crystal & space group & theory & result \\
\hline
silver tetracyanoaurate & P2/c, no. 13 & DFT-r2SCAN & average QTAIM atomic volume of Ag 21.6 Å³; average QTAIM atomic volume of Au 20.7 Å³; average QTAIM atomic volume of C 11.5 Å³; average QTAIM atomic volume of N 21.3 Å³ \\
intermetallic Nb$_{8}$Mo & I4/mmm, no. 139 & DFT-r2SCAN & average QTAIM atomic volume of Nb 17.5 Å³; average QTAIM atomic volume of Mo 19.2 Å³ \\
intermetallic Ca$_{8}$Pt$_{2}$Ga & C2/m, no. 12 & DFT-r2SCAN & average QTAIM atomic volume of Ca 18.8 Å³; average QTAIM atomic volume of Pt 58.4 Å³; average QTAIM atomic volume of Ga 64.2 Å³ \\
Ba$_{4}$SrO$_{5}$ (barium strontium oxide) & I4/m, no. 87 & DFT-r2SCAN & average QTAIM atomic volume of Ba 24.7 Å³; average QTAIM atomic volume of Sr 18.0 Å³; average QTAIM atomic volume of O 17.6 Å³ \\
K$_{3}$WS$_{4}$ (potassium tungsten sulfide) & Pnma, no. 62 & r2SCAN+rVV10 & average QTAIM atomic volume of K 21.6 Å³; average QTAIM atomic volume of W 16.3 Å³; average QTAIM atomic volume of S 35.7 Å³ \\
InPO3 & P-421c & r2SCAN+rVV10 & average QTAIM atomic volume of In 27.8 Å³; average QTAIM atomic volume of P 2.9 Å³; average QTAIM atomic volume of O 15.8 Å³ \\
intermetallic TiCo$_{3}$Al$_{2}$ & Cmmm, no. 65 & DFT-r2SCAN & average QTAIM atomic volume of Ti 9.0 Å³; average QTAIM atomic volume of Co 17.1 Å³; average QTAIM atomic volume of Al 5.9 Å³ \\
intermetallic TaNbMo$_{14}$ & Cmmm, no. 65 & DFT-r2SCAN & average QTAIM atomic volume of Ta 15.1 Å³; average QTAIM atomic volume of Nb 14.2 Å³; average QTAIM atomic volume of Mo 16.1 Å³ \\
C$_{10}$H$_{14}$Cl$_{2}$MnN$_{2}$O$_{2}$ & P$\bar{1}$, no. 2 & r2SCAN+rVV10 & average QTAIM atomic volume of N 13.3 Å³; average QTAIM atomic volume of H 4.9 Å³; average QTAIM atomic volume of Mn 10.6 Å³; average QTAIM atomic volume of C 10.3 Å³; average QTAIM atomic volume of O 17.7 Å³; average QTAIM atomic volume of Cl 32.2 Å³ \\
Y4Rh7Sn6 & Im-3m & DFT-r2SCAN & average QTAIM atomic volume of Y 14.8 Å³; average QTAIM atomic volume of Rh 20.8 Å³; average QTAIM atomic volume of Sn 21.4 Å³ \\
KPbF$_{3}$ (potassium lead fluoride) & P2$_{1}$3, no. 198 & DFT-r2SCAN & average QTAIM atomic volume of K 20.1 Å³; average QTAIM atomic volume of Pb 23.6 Å³; average QTAIM atomic volume of F 18.1 Å³ \\
Mg2CoIn3 & P63/mmc & DFT-r2SCAN & average QTAIM atomic volume of Mg 8.8 Å³; average QTAIM atomic volume of Co 19.4 Å³; average QTAIM atomic volume of In 29.3 Å³ \\
Rb$_{3}$TaTe$_{4}$ (rubidium tantalum telluride) & I$\bar{4}$3m, no. 217 & r2SCAN+rVV10 & average QTAIM atomic volume of Rb 30.9 Å³; average QTAIM atomic volume of Ta 19.0 Å³; average QTAIM atomic volume of Te 55.3 Å³ \\
Cs$_{2}$Ni$_{2}$PaS$_{4}$ (cesium nickel protactinium sulfide) & C2/m, no. 12 & DFT-r2SCAN & average QTAIM atomic volume of Cs 33.7 Å³; average QTAIM atomic volume of Ni 12.8 Å³; average QTAIM atomic volume of Pa 18.9 Å³; average QTAIM atomic volume of S 25.8 Å³ \\
MgZn2Ga3 & Cmmm & DFT-r2SCAN & average QTAIM atomic volume of Mg 6.0 Å³; average QTAIM atomic volume of Zn 16.6 Å³; average QTAIM atomic volume of Ga 20.0 Å³ \\
intermetallic Pd$_{8}$PtCu$_{2}$ & C2/m, no. 12 & DFT-r2SCAN & average QTAIM atomic volume of Pd 14.9 Å³; average QTAIM atomic volume of Pt 16.9 Å³; average QTAIM atomic volume of Cu 10.9 Å³ \\